First-principles data

SevenNet-0+D3(BJ) (machine-learned potential) gives Sc3InGaN5 [#44] a heat of formation of -1.27 eV/atom.
HSE06 predicts that Nb4GaSi [I422] has a density of states within about 0.2 eV of the Fermi energy of 0.510 states/eV per atom.
r2SCAN predicts that BaAgInSn2 [#44] has a ρ_calc of 6.897 g/cc, a ⟨dNN⟩ of 2.972 angstrom, a lattice parameter a of 4.882 angstrom, a b of 4.996 angstrom, a c lattice constant of 11.79 angstrom and a mean Ag-site bond distance (CN = 5) of 2.813 angstrom.
r2SCAN gives BaSr3O4 [#194] an orientation-averaged phonon thermal conductivity at 300 K of 3.790 W/m-K, a phonon thermal conductivity κph in the plane normal to c at 300 K of 3.374 W/m-K, a c-axis component of the lattice thermal conductivity tensor at 300 K of 4.620 W/m-K and a directionally averaged lattice thermal conductivity at 300 K without isotope scattering of 3.797 W/m-K.
HISS predicts that Ge3Sn [#160] has a theoretical electronic band gap of 0.00 eV.
PBEsol predicts that MoCu4Al [#65] has a longitudinal sound velocity vl (polycrystalline) of 5.536 km s⁻¹, an aggregate shear-wave velocity VS of 2.721 km s⁻¹ and a Debye temperature (elastic) of 391.3 K.
r2SCAN gives Zr2ZnSi2 [#15] a mean Zn-site bond distance (CN = 4) of 2.501 angstrom.
HSE06 predicts that BaCdCu2Zn [#119] has a volume of 22.7 A^3/atom.
TASK gives Al2SiTe [I-42d] a theoretical electronic band gap of 1.78 eV.
HISS+SOC gives In2Al2N3P [Cm] a theoretical electronic band gap of 1.17 eV.
r2SCAN predicts that Ge5C3 [#121] has a hole effective mass (harmonic mean over directions) of 0.232 m_0.
PBEsol+SOC gives K2RuClBr5 [#107] a density of states within about 0.2 eV of the Fermi energy of 0.543 states/eV per atom, a largest local spin magnetic moment μ_spin of 1.329 μB and a largest magnitude of the atomic orbital moment μL of 0.203 μB.
DD-r²SCANH+SOC gives SrMg2Ti2O7 [#44] (under an applied pressure of 12 GPa) a theoretical electronic band gap of 4.24 eV.
HSE06 gives Li2MgGeTe4 [I-4] (-1% biaxial strain in the (001) plane) a theoretical lowest direct bandgap of 2.145 eV.
HSE06 gives Mg5ZnTe6 [#162] (uniaxially strained by +2% along [0001]) a theoretical lowest direct bandgap of 0.601 eV, a ΔE vs. the undeformed cell of 2.738 meV atom⁻¹ and a uniaxial normal stress (compression negative) of 1.708 GPa.
r²SCAN-L gives Mg4IrCu [#97] a volume of 17.9 A^3/atom.
HSE03 predicts that AuAg4In [P2/m] has a density of states within about 0.4 eV of the Fermi energy of 0.281 states/eV per atom.
GAM gives Sc3CdGa2 [#123] a density of states within about 0.2 eV of the Fermi energy of 0.645 states/eV per atom.
HSE12 predicts that Cd3Hg2Se5 [I-4m2] (-1% uniaxial strain along [100]) has a theoretical electronic band gap of 0.96 eV.
PBEsol predicts that GaSb [P42/mnm] has a ΔE relative to the ZB phase of 81.34 meV atom⁻¹.
r2SCAN predicts that Zn2WMoN4 [#187] has a lattice parameter a of 2.909 angstrom, a c lattice constant of 10.76 angstrom, a ρ_calc of 9.827 g/cc and a ⟨dNN⟩ of 2.136 angstrom.
HSE12s predicts that PdAuZn [#107] (remark: doubtful: it relaxed to a cell whose proportions differ from the given one's by over 8%) has a min. optical phonon freq. at Γ (imag. as negative) of 101.0 1/cm.
HSE06 gives TiCuB [#63] a theoretical electronic band gap of 0.00 eV.
HSE06 gives Na2PtSe2 [#36] (uniaxially strained by +1.2% along [010]) a theoretical lowest direct bandgap of 2.439 eV, a ΔE vs. the undeformed cell of 0.300 meV atom⁻¹ and a uniaxial normal stress (compression negative) of 0.350 GPa.
HSE06 gives Sc2Co3Ir [#166] a density of states within about 0.2 eV of the Fermi energy of 0.638 states/eV per atom, a Voigt–Reuss–Hill shear modulus of 71.76 GPa, a Hill Young's modulus EH of 191.5 GPa, a C11 of 290.0 GPa, a C12 of 135.0 GPa and a C13 of 146.3 GPa.
PET-OMat-S+D3(BJ) (machine-learned potential) predicts that Ga2BiAs [P-4m2] has an orientation-averaged phonon thermal conductivity at 300 K of 8.374 W/m-K, a phonon thermal conductivity κph in the plane normal to c at 300 K of 8.973 W/m-K, a c-axis component of the lattice thermal conductivity tensor at 300 K of 7.176 W/m-K and a directionally averaged lattice thermal conductivity at 300 K without isotope scattering of 8.424 W/m-K.
HISS predicts that Rb3MoO3F3 [#146] has a min. optical phonon freq. at Γ (imag. as negative) of 62.31 1/cm.
PET-OMat-S (machine-learned potential) gives AgIn3Ga2S4Se4 [#81] a volume of 26.7 A^3/atom.
PBEsol predicts that Zr5In [#65] has a Voigt–Reuss–Hill shear modulus of 35.37 GPa, a Hill Young's modulus EH of 95.09 GPa, an isotropic Poisson ratio (VRH) of 0.344, a longitudinal sound velocity vl (polycrystalline) of 4.539 km s⁻¹, an aggregate shear-wave velocity VS of 2.212 km s⁻¹ and a Debye temperature (elastic) of 264.6 K.
PBEsol predicts that Ba2ZrTiN4 [#82] has a volume of 17.7 A^3/atom.
rVV10 gives MgBiSbF8 [Cm] a min. optical phonon freq. at Γ (imag. as negative) of 81.65 1/cm.
In the lab, Ag2GeTe3 (phase not stated) shows a band gap of 0.25 eV (existence of the compound disputed). HSE12+SOC gives Ag2GeTe3 [#8] a theoretical electronic band gap of 0.00 eV.